Simulation summary

ScCuBeP2 [P3m1, trigonal]
functional: PBEsol
square-wire resistivity ρ (w = 8 nm, T = 300 K): 147.9 μΩ-cm